compound  symmetry  case  functional  remark  result
Hf3PtZn2  P-3m1  -  WC  -  density of states N(E) averaged over approximately EF ± 0.2 eV 0.878 states/eV per atom
Sc6O  P-31m  -  HSE06 hybrid DFT  -  density of states N(E) averaged over approximately EF ± 0.2 eV 1.079 states/eV per atom
Nb3Sb  Pm-3n  at 8 GPa  DFT-LDA  doubtful  density of states N(E) averaged over approximately EF ± 0.2 eV 0.561 states/eV per atom
HfTiAu2  P4mm  pressure: 7.5 GPa  r²SCAN+SOC  -  density of states N(E) averaged over approximately EF ± 0.2 eV 0.473 states/eV per atom; ⟨vF⟩ 4.567 10⁵ m/s
ScTaTi2P2  I4mm  -  DFT (PBEsol)  -  density of states N(E) averaged over approximately EF ± 0.2 eV 0.500 states/eV per atom; shear modulus (VRH average) 92.96 GPa; VRH Young's modulus 234.9 GPa; C11 246.2 GPa; C12 137.4 GPa; C13 95.82 GPa
1T-SiTe2  P-3m1  -  rVV10  -  density of states N(E) averaged over approximately EF ± 0.2 eV 0.525 states/eV per atom; ⟨vF⟩ 5.035 10⁵ m/s
ZrAgGa2  P4/mmm  -  BEEF-vdW  -  density of states N(E) averaged over approximately EF ± 0.2 eV 0.375 states/eV per atom
SnGe5  P3m1  pressure: 4.5 GPa  r2SCAN meta-GGA  -  density of states N(E) averaged over approximately EF ± 0.2 eV 0.022 states/eV per atom
TiIn  P4/mmm  -  mBEEF  -  density of states N(E) averaged over approximately EF ± 0.2 eV 0.694 states/eV per atom; ⟨vF⟩ 4.141 10⁵ m/s
VRuF6  R-3  -  MS-B86bl  -  density of states N(E) averaged over approximately EF ± 0.2 eV 0.177 states/eV per atom; near-EF spin polarization 100 %; maximum site-projected spin moment 1.828 Bohr magnetons
MgAlB4  P6/mmm  -  r2SCAN meta-GGA  -  density of states N(E) averaged over approximately EF ± 0.2 eV 0.103 states/eV per atom
HfNi5  Cmmm  on the lattice of HfPd5  HSE06 hybrid DFT  -  density of states N(E) averaged over approximately EF ± 0.2 eV 0.403 states/eV per atom; near-EF spin polarization -4.28 %; maximum site-projected spin moment 0.972 Bohr magnetons
cubic Laves phase NbCr2  -  [001] axis strained by +1.6%, remaining dimensions unchanged  HISS+SOC  -  density of states N(E) averaged over approximately EF ± 0.2 eV 0.574 states/eV per atom; total energy per atom referenced to zero strain 2.638 meV per atom; uniaxial stress (tension positive) 3.910 GPa
HfNbZnIn  P4mm  -  SCAN  -  density of states N(E) averaged over approximately EF ± 0.2 eV 0.538 states/eV per atom; ⟨vF⟩ 4.044 10⁵ m/s
Y3AsTe2  P-3m1  (0001) in-plane biaxial strain of -0.75%  DFT-LDA  -  density of states N(E) averaged over approximately EF ± 0.2 eV 0.427 states/eV per atom; total energy per atom referenced to zero strain 0.854 meV per atom; mean biaxial stress (tension positive) -0.737 GPa
Nb2CSb MAX phase  -  -  BLYP  -  density of states N(E) averaged over approximately EF ± 0.2 eV 0.611 states/eV per atom